Within PBE+D3(BJ), rhombohedral Sb2Se2Te (space group R-3m) is found to have a unit-cell edge length a of 4.109 Å, a c of 28.58 Å, a crystallographic density D_x of 6.306 g/cm^3, a mean nearest-neighbor separation of 2.880 Å, a d_min(Te–first shell) of 3.132 Å and a longest Te–neighbour distance in the first coordination sphere of 3.132 Å. Measurements on it find a = 4.105 Å (tetradymite type).
Within GGA-PBE, CuPt-ordered InGaAs2 (space group R3m) is found to have a unit-cell edge length a of 4.221 Å, a c of 20.73 Å, a crystallographic density D_x of 5.208 g/cm^3, a mean nearest-neighbor separation of 2.537 Å, a d_min(Ga–first shell) of 2.484 Å and a longest Ga–neighbour distance in the first coordination sphere of 2.556 Å.
monoclinic titanium nickel silicide (Ti3NiSi4) (space group Pm) (+2.25% biaxial strain in the (001) plane) was studied in GGA-PBEsol, where its unit-cell edge length a equals 5.051 Å, its b-axis lattice constant equals 3.958 Å, its c equals 5.728 Å, its crystallographic density D_x equals 4.720 g/cm^3, its mean nearest-neighbor separation equals 2.451 Å and its d_min(Ni–first shell) equals 2.303 Å.
Within PBE+D3(BJ), trigonal Sn3S5Se (space group P3m1) (-0.75% biaxial strain in the (0001) plane) is found to have a unit-cell edge length a of 3.668 Å, a c of 17.63 Å, a crystallographic density D_x of 4.813 g/cm^3, a mean nearest-neighbor separation of 2.594 Å, a d_min(S–first shell) of 2.582 Å and a longest S–neighbour distance in the first coordination sphere of 2.587 Å.
Within PBE+U, Co3TlO4 (space group I4/m) is found to have a unit-cell edge length a of 6.719 Å and a c of 9.471 Å.
Ta5V2Fe6 (space group R-3m) was studied in GGA-PBE, where its unit-cell edge length a equals 4.886 Å and its c equals 26.40 Å.
orthorhombic Pt5NiGe3Si (space group Amm2) (-1% uniaxial strain along [100]) was studied in GGA-PBEsol, where its unit-cell edge length a equals 7.291 Å, its b-axis lattice constant equals 3.480 Å, its c equals 11.99 Å, its crystallographic density D_x equals 13.97 g/cm^3, its mean nearest-neighbor separation equals 2.461 Å and its d_min(Ge–first shell) equals 2.460 Å.
monoclinic ZrVS2Se2 (space group Pm) was studied in PBE+D3(BJ), where its unit-cell edge length a equals 5.761 Å, its b-axis lattice constant equals 3.476 Å, its c equals 6.031 Å, its crystallographic density D_x equals 5.008 g/cm^3, its mean nearest-neighbor separation equals 2.458 Å and its β (conventional cell) equals 90.03 °.